First-principles data

At the r2SCAN+rVV10 level, Mg(Hf) substitutional point defect at the 180° domain wall with (100) wall plane in FE orthorhombic Pca2_1 Hf0.5Zr0.5O2 (tetragonal mode flipped across the wall, polar layers aligned, alternating cation planes along c, charge state -2, fractional position (0, 0, 0) in the non-polar parent cell, 1 defect per 51 Å² of wall) shows a shortest bond distance around Mg at the energetically preferred domain-wall site of 2.03 Å, a Bader charge of Mg at its most stable site at the domain wall of 1.77 e, a d_min(Mg) in the preferred domain of 2.05 Å and a net Bader charge of Mg in the lower-energy domain of 1.78 e.